Calculated properties

O interstitial near the amorphous Al2O3/amorphous In3GaZn2O8 interface, 2.3 Å into the amorphous Al2O3 from interface 1, bonded to 2 O at charge +2, bonded to 1 Al + 1 In + 1 Zn at charge -2, Fermi level at the VBM of amorphous In3GaZn2O8, against O2 molecules
functional: HSE06
remark: one site in one model; its depth differs with its charge; not checked against measurements
formation energy, charge state +1: 0.43 eV
formation energy, charge state -1: 3.43 eV
formation energy, charge state -2: 5.28 eV